Computed values

Task: estimate the DFT (PBEsol) result for the band of the bend of OH bonded to Si (the 3rd highest in wavenumber of 3 such; one mode per cell) at the reacting site after the step O-SiH2I* + H2O → O-SiH2(OH)* + HI (earlier: SiH2I2 binds at O-H and loses I as HI) on α-cristobalite SiO2(101) with 4.9 single silanols per nm² (1.6 nm² cell) (remark: such values missed their lab check in r2SCAN+rVV10; the product may have lower forms).
Answer: ν̃_harm 900 cm⁻¹

Q: What does DFT (PBEsol) give for the band of the symmetric Al-O stretch of O bonded to two Al and Hf (mixed with the Hf-O stretch of O bonded to two Al and Hf; skeletal bend at Al bonded to six O; one mode per cell) at the reacting site after the step O-H* + Hf(OMe)4 → O-Hf(OMe)3* + MeOH on hydroxylated α-Al2O3(0001) with a bridging OH density of 15.3 nm⁻² (1.4 nm² supercell) (remark: such values missed their lab check in r2SCAN+rVV10; the product may have lower forms; less sure, as it couples to atoms that were held)?
A: The ν̃_harm is 753 cm⁻¹.

Q: What does r²SCAN+rVV10 give for the band of the bend of SiH bonded to three Si (18 modes per cell) on H-passivated Si(111) surface with one H bonded to each top-layer Si (1.2 nm² supercell)?
A: The ω_harm (intensity-weighted mean) is 624 cm⁻¹ and the harmonic frequency of the deuterated isotopologue (D replacing H) is 462 cm⁻¹.

Q: What does r²SCAN+rVV10 give for the band of the C-C stretch of CH3 bonded to C (mixed with the skeletal bend at Zn bonded to C and two O; one mode per cell) at the reacting site after the step O-H* + ZnEt2 → O-ZnEt* + C2H6 on hydroxylated m-HfO2(-111) with 2.3 terminal and 2.3 bridging OH groups per nm² (1.3 nm² supercell) (remark: such values missed their lab check in r2SCAN+rVV10; the product may have lower forms)?
A: The ν̃_harm is 993 cm⁻¹ and the harmonic frequency of the deuterated isotopologue (D replacing H) is 866 cm⁻¹.

Q: What does DFT (PBEsol) give for the band of the antisymmetric N-H stretch of weakly hydrogen-bonded NH2 bonded to Si (3 modes per cell) at the reacting site before the step N-H* + Si(nPr)Cl3 → N-Si(nPr)Cl2* + HCl on β-Si3N4(0001) with 6.0 NH2 and 6.0 NH per nm² (1.5 nm² cell) (remark: such values missed their lab check in r2SCAN+rVV10)?
A: The ω_harm (intensity-weighted mean) is 3509 cm⁻¹.